Computed values

With r²SCAN+rVV10, we obtain for a single Ag atom adsorbed on monolayer 1T-SnS2 (remark: may depend on the cell and k-mesh) a nearest-neighbor S distance at the saddle point of the minimum-barrier hop of 2.48 Å, a transition-state height above the clean surface's topmost atom, for the lowest-barrier hop of 1.59 Å, a Bader charge at the transition state for the most favourable hop of 0.54 e and an absolute Hirshfeld spin moment of the adatom at the saddle point of the easiest hop of 0.00 μ_B.